Compound, Symmetry, Method, Average volume per atom [Å^3/atom]
Zr3NbC4, R-3m, r2SCAN meta-GGA, 12.6